Calculated properties

[r²SCAN] InGaZnO4 with an amorphous structure, O atom (bonded to 1 Ga and 2 Zn; 2.83 Å from the defect) at an O vacancy holding one H (charge +1; as H on metal; the missing O was bonded to 2 In, 1 Ga and 1 Zn; nearest metals In at 2.0 Å, Zn at 2.1 Å, Ga at 2.2 Å, In at 2.8 Å and Zn at 3.2 Å) (remark: not checked against measurements; a learned potential made the glass; without the cell's charged background, about 0.2 eV higher per unit of positive charge; with the core hole its sign may differ): initial-state ΔBE(O 1s) vs. the O mean in the defect-free film = -0.08 eV, O 1s binding energy shift without final-state effects, relative to the same atom in the absence of the defect = 0.20 eV
[r²SCAN] a-InGaZnO (In:Ga:Zn = 4:2:3), O atom (bonded to 2 In and 1 Ga; 3.21 Å from the defect) at an O vacancy (charge +2; the missing O was bonded to 1 In, 1 Ga and 1 Zn; nearest metals Zn at 2.0 Å, Ga at 2.5 Å, In at 2.5 Å, Zn at 3.2 Å and Ga at 3.6 Å) (remark: not checked against measurements; a learned potential made the glass; without the cell's charged background, about 0.2 eV higher per unit of positive charge; with the core hole its sign may differ): initial-state ΔBE(O 1s) vs. the O mean in the defect-free film = -0.30 eV, O 1s binding energy shift without final-state effects, relative to the same atom in the absence of the defect = 0.32 eV
[r²SCAN] a-InGaZnO (In:Ga:Zn = 1:1:4), O atom (bonded to 1 In, 1 Ga and 1 Zn; 3.37 Å from the defect) at an O vacancy (charge +2; the missing O was bonded to 1 Ga and 3 Zn; nearest metals Zn at 1.8 Å, Zn at 2.3 Å, Zn at 2.3 Å, Ga at 2.3 Å and Ga at 3.2 Å) (remark: not checked against measurements; a learned potential made the glass; includes a lasting rearrangement of the glass; without the cell's charged background, about 0.2 eV higher per unit of positive charge; with the core hole its sign may differ): initial-state ΔBE(O 1s) vs. the O mean in the defect-free film = -0.40 eV, O 1s binding energy shift without final-state effects, relative to the same atom in the absence of the defect = -0.10 eV
[r²SCAN] amorphous In-Ga-Zn oxide (In:Ga:Zn = 2:1:1), O atom (bonded to 1 In and 3 Zn; 3.56 Å from the defect) at interstitial H (charge -1; as a hydroxyl; nearest metals Zn at 2.3 Å, In at 2.6 Å, In at 2.7 Å, In at 3.0 Å and In at 3.0 Å) (remark: not checked against measurements; a learned potential made the glass; it may ionize in a larger cell; metals trap two of the electrons, and in HSE06 such forms are almost never as stable as charge +1; without the cell's charged background, about 0.2 eV higher per unit of positive charge; with the core hole its sign may differ): initial-state ΔBE(O 1s) vs. the O mean in the defect-free film = 0.01 eV, O 1s binding energy shift without final-state effects, relative to the same atom in the absence of the defect = 0.01 eV
[r²SCAN] amorphous In-Ga-O with In:Ga = 1:1, O atom (bonded to 1 In and 2 Ga; 2.72 Å from the defect) at an O vacancy holding one H (charge -1; as H on metal; the missing O was bonded to 3 In; nearest metals In at 1.7 Å, In at 1.9 Å, In at 2.4 Å, Ga at 3.4 Å and In at 3.4 Å) (remark: not checked against measurements; a learned potential made the glass; metals trap two of the electrons, and in HSE06 such forms are almost never as stable as charge +1; without the cell's charged background, about 0.2 eV higher per unit of positive charge; with the core hole its sign may differ): initial-state ΔBE(O 1s) vs. the O mean in the defect-free film = -0.13 eV, O 1s binding energy shift without final-state effects, relative to the same atom in the absence of the defect = -0.14 eV
[r²SCAN] amorphous In-Ga-Zn oxide (In:Ga:Zn = 1:3:2), O atom (bonded to 2 Ga and 2 Zn; to 2 Ga and 1 Zn without the defect; 3.04 Å from the defect) at an O vacancy (charge 0; the missing O was bonded to 1 In and 2 Ga; nearest metals Ga at 1.5 Å, Ga at 1.6 Å, In at 2.7 Å, Zn at 3.3 Å and In at 3.5 Å) (remark: not checked against measurements; a learned potential made the glass; with the core hole its sign may differ): initial-state ΔBE(O 1s) vs. the O mean in the defect-free film = -0.14 eV, O 1s binding energy shift without final-state effects, relative to the same atom in the absence of the defect = -0.25 eV
[r²SCAN] a-InGaZnO (In:Ga:Zn = 2:3:1), O atom (bonded to 1 In and 2 Ga; 2.77 Å from the defect) at interstitial H (charge -1; as H on metal; nearest metals Ga at 1.6 Å, In at 2.2 Å, Ga at 3.0 Å, Zn at 3.0 Å and Ga at 3.3 Å) (remark: not checked against measurements; a learned potential made the glass; usually not the lowest form at this charge; includes a lasting rearrangement of the glass; without the cell's charged background, about 0.2 eV higher per unit of positive charge; with the core hole its sign may differ): initial-state ΔBE(O 1s) vs. the O mean in the defect-free film = 0.53 eV, O 1s binding energy shift without final-state effects, relative to the same atom in the absence of the defect = -0.01 eV
[r²SCAN] a-InGaZnO (In:Ga:Zn = 5:1:3), O atom (bonded to 3 In and 1 Zn; 2.59 Å from the defect) at an O vacancy holding one H (charge -1; as H on metal; the missing O was bonded to 3 In and 1 Zn; nearest metals In at 1.9 Å, Zn at 2.3 Å, In at 2.3 Å, In at 2.5 Å and In at 3.7 Å) (remark: not checked against measurements; a learned potential made the glass; it may ionize in a larger cell; metals trap two of the electrons, and in HSE06 such forms are almost never as stable as charge +1; without the cell's charged background, about 0.2 eV higher per unit of positive charge; with the core hole its sign may differ): initial-state ΔBE(O 1s) vs. the O mean in the defect-free film = 0.06 eV, O 1s binding energy shift without final-state effects, relative to the same atom in the absence of the defect = 0.12 eV